Simulation summary

Formula & Symmetry & Method & Remark & Energy of mixing from Sc2ZnN and In2ZnN in the Cmcm structure [meV/atom] \\
\hline
ScIn3Zn2N2 & Amm2 & r2SCAN & doubtful: the cell and its end members may not have kept one structure & -69.18 \\